Simulation summary

With r2SCAN, we obtain for an O atom (bonded to 3 In and 1 Zn; 3.78 Å from the defect) at an O vacancy holding one H (charge -1; as H on metal; the missing O was bonded to 1 Ga and 3 Zn; nearest metals Zn at 1.5 Å, Ga at 1.7 Å, Zn at 2.0 Å, Zn at 2.3 Å and Ga at 3.4 Å) in amorphous In-Ga-Zn-O (In:Ga:Zn = 1:3:6) (remark: such values missed their lab check; a learned potential made the glass; metals trap two of the electrons, and in HSE06 such forms are almost never as stable as charge +1) a ¹⁷O quadrupolar coupling constant C_Q of 3.94 MHz and a η (EFG) of 0.48.